{"formula": "monoclinic ZrO2", "sg": "P21/c", "case": "Al on Zr's site next to Sc on Zr's site, charge -1, spin 1/2, about C1 symmetry, nucleus: Zr with 7 O at 2.06 to 2.31 Å, 4.01 Å from the atom with the most spin", "xc": "r2SCAN on HSE06 geometries", "remark": "this charge is never the stable one; the isotropic part is numerically unsure by about 3 MHz; the isotropic part lacks core polarization; in a test radical the isotropic part was over 25% off the all-electron value", "isotropic ⁹¹Zr HFCC [MHz]": -0.55}